Computed values

| crystal | space group | system | theory | remark | result |
|---|---|---|---|---|---|
| InGa$_{3}$P$_{3}$Sb | Pm, monoclinic | lead on the indium site, 1 out of 4 | mBEEF | doubtful: it includes the strain energy of another functional's geometry | ΔE$_{sub}$ 1.51 eV |
| Sc4Zn3Si | R-3m | (10-10) surface, 6.7 Å film | PET-OMat-S (machine-learned potential) | - | surface energy 1.28 J/m^2 |
| Cd$_{2}$STe (100) surface | Pmn2$_{1}$, orthorhombic | 8.7 Å slab | PET-OMAD-S+D3(BJ) (machine-learned potential) | - | surface energy 0.51 J/m^2 |
| V$_{4}$Ru$_{4}$Ir$_{5}$ (100) surface | I4/m, tetragonal | 9.7 Å slab | r2SCAN | - | calculated VBM–CBM gap 0.00 eV |